DFT results

interstitial H near the interface of Si3N4 on the polar faces of Al0.25Ga0.75N, N-face (000-1) Al0.25Ga0.75N against Si3N4, interface 2, 5.8 Å into the Al0.25Ga0.75N, neighbours 1 N (charge +1) or 3 Al (charge -1) by HISS (remark: one site in one model; a metastable level in HSE06; the H stays a proton, with its electrons on the stack's own atoms; its depth differs with its charge; the same calculation in HSE06 missed its lab check) -> thermodynamic charge transition level ε(0/-1) referenced to the Al0.25Ga0.75N valence band maximum 2.30 eV